Computed values

Task: estimate the r²SCAN result for the (010) surface of ZrTi2O2 [Cmmm].
Answer: surface energy per unit area 1.67 J/m2